First-principles data

Formula & Space group & System & Functional & Remark & Result \\
\hline
CsHgIrF6 & P312 & - & r²SCAN shifted to the HSE06 gap with spin–orbit coupling & - & direct absorption at 589 nm 5.0 per μm \\
Ge2HfO8Zr & I-4m2 & - & DFT-r2SCAN & signs depend on the cell's orientation & second-harmonic coefficient (d31) -0.02 pm/V \\
Pd12VZr3 & P4/mmm & - & r²SCAN with spin–orbit coupling & - & magnetic anisotropy constant 0.053 MJ/m³; magnetic anisotropy energy 0.083 meV per magnetic atom \\
Ba3O9Ru2Zn & P6_3/mmc & - & r²SCAN with spin–orbit coupling & - & magnetic anisotropy constant 0.084 MJ/m³; magnetic anisotropy energy 0.054 meV per magnetic atom \\
hexagonal Sb2Te & P-3m1 & holes & r²SCAN with spin–orbit coupling & The undoped crystal's own electrons and holes change the coefficient by 10 μV/K or more up to 10¹⁹ per cm³ at 300 K, up to 10²⁰ at 600 K and up to 10²⁰ at 900 K, and the second set's often at heavier doping and lower temperature too. Those values, of which some even have their sign reversed, hang on the gap, and on giving electrons and holes the same relaxation time. r2SCAN can close a real gap & Seebeck coefficient at 900 K (doping 1e+18 per cm³) -16 μV/K; Seebeck coefficient at 900 K (doping 1e+19 per cm³) -8 μV/K; Seebeck coefficient at 900 K (doping 1e+21 per cm³) 62 μV/K \\
P41212 SiO2(001) on R-3m NaInS2(10-14) & - & - & r²SCAN+rVV10 & - & interface dipole 2.04 eV \\
Mg2CdSe3 & Cc & - & r²SCAN+rVV10 & - & rms displacement at 298 K (Mg, a) 0.127 Å; rms displacement at 298 K (Mg, b) 0.126 Å; rms displacement at 298 K (Mg, c) 0.127 Å; rms displacement at 298 K (Cd, a) 0.137 Å; rms displacement at 298 K (Cd, b) 0.137 Å; rms displacement at 298 K (Cd, c) 0.139 Å \\
As4CoFe & P2/m & - & r²SCAN with spin–orbit coupling & - & magnetic anisotropy constant 0.028 MJ/m³; magnetic anisotropy energy 0.0080 meV per magnetic atom \\
osmium ditelluride & Pa-3 & geometry optimized with HSE06 & G0W0 from HSE06 & - & calculated band gap 0.5 eV \\
AgC2K2O6 & C2/m & - & r²SCAN shifted to the HSE06 gap & - & direct absorption at 589 nm 49 per μm \\
IrSi2Y6 & P-62m & - & DFT-r2SCAN & - & field gradient Vzz (Ir) 13.7 ×10²¹ V/m²; field gradient's asymmetry (Ir) 0.00; quadrupole coupling size (Ir) 270 MHz; highest NQR line (Ir) 135 MHz \\
α-Al2BaGe2 & - & - & r²SCAN with spin–orbit coupling & The undoped crystal's own electrons and holes change the coefficient by 10 μV/K or more up to 10²⁰ per cm³ at 300 K, up to 10²⁰ at 600 K and up to 10²⁰ at 900 K, and the second set's often at heavier doping and lower temperature too. Those values, of which some even have their sign reversed, hang on the overlap, and on giving electrons and holes the same relaxation time. r2SCAN can close a real gap. HSE06 gives these bands no gap & undoped Seebeck coefficient (b, 300 K) -16 μV/K \\